First-principles data

ordered In₀.₆₂₅Ga₀.₁₂₅Al₀.₂₅P₀.₇₅Sb₀.₂₅ (Pm)
functional: DFT (PBEsol)
mixing enthalpy with respect to R3m In₃AlP₃Sb and R3m Ga₃AlP₃Sb: 15.43 meV atom⁻¹